Rb3AuSn4 (Pmmn), (100) surface, 7.1 Å film / DFT-r2SCAN / surface energy per unit area 0.23 J/m2